Calculated properties

r²SCAN+rVV10 predicts that initially bare β-Si3N4(10-10), after adsorbing 3.0 H per nm² (1.32 nm² cell) (remark: a rebuilt layer, which a real surface needn't reach; from a provisional projection) has a mean ICOHP of the intact back bonds to Si before the modification (surface N bonded to 1 H of the added atoms) of -10.63 eV and a mean ICOHP of the intact back bonds to Si after the modification (surface N bonded to 1 H of the added atoms) of -8.62 eV.
r²SCAN+rVV10 gives Si(100) slab with S surface coverage of 13.5 atoms per square nanometre, built from the bare p(2×2) surface with buckled dimers (1.18 nm² slab cell) (remark: a rebuilt layer, which a real surface needn't reach; from a provisional projection) a mean ICOHP of the intact back bonds to Si before the modification (surface Si bonded to 1 S of the added atoms) of -5.20 eV and a mean ICOHP of the intact back bonds to Si after the modification (surface Si bonded to 1 S of the added atoms) of -5.26 eV.
r²SCAN+rVV10 gives 4H-SiC(0001) terminated by one H per top-layer Si atom, after adsorption of 3.1 HCl nm⁻² (0.98 nm² slab cell) (remark: a rebuilt layer, which a real surface needn't reach; from a provisional projection; on the hexagonally stacked one of this polytype's two terraces) a mean ICOHP of the intact back bonds to Si before the modification (lifted surface C bonded to 2 H of the added atoms) of -7.02 eV and a mean ICOHP of the intact back bonds to Si after the modification (lifted surface C bonded to 2 H of the added atoms) of -7.34 eV.
r²SCAN+rVV10 predicts that CoSi2(111) with an Si-Co-Si surface trilayer, originally bare, with an adsorbed Cl density of 0.9 atoms nm⁻² (1.10 nm² slab cell) (remark: from a provisional projection) has a mean ICOHP of the intact back bonds to Si before the modification (surface Co bonded to 1 Cl of the added atoms) of -2.06 eV and a mean ICOHP of the intact back bonds to Si after the modification (surface Co bonded to 1 Cl of the added atoms) of -1.79 eV.